Crystal  Case  Method  Remark  s-orbital spin population in the atom's PAW sphere [electrons]  p-projected spin density integrated over the atomic PAW sphere [electrons]
amorphous InGaZnO4 quenched at 3 K/ps  O atom (neighbours Ga at 1.84 Å (which has 4 O), In at 2.04 Å (4 O), Zn at 2.05 Å (4 O); 2.81 Å from the defect) at an O vacancy (charge +1; the missing O was bonded to 3 In; nearest metals In at 2.1 Å, In at 2.2 Å, In at 2.3 Å, Zn at 2.9 Å and Ga at 3.4 Å)  DFT-r2SCAN  a learned potential made the glass; this form is never the stable one in HSE06  0.006  0.046